When the reaction O-Sb(OEt)2* + Te(SiMe3)2 → O-Sb(OEt)(Te(SiMe3))* + SiMe3(OEt) (ligand swap with a co-reactant; following O-H* + Sb(OEt)3 → O-Sb(OEt)2* + EtOH; the grafted Sb is bonded to one O of the surface) on α-cristobalite SiO2(101) with 4.9 single silanols per nm² (1.63 nm² cell) is calculated with r2SCAN+rVV10 (remark: not checked against measurements), the adsorption energy before reaction (negative if bound) is -0.78 eV, the reaction energy (from the separated reactants to the separated products) is -0.89 eV and the reaction energy (from the separated reactants to the adsorbed products, before desorption) is -0.75 eV.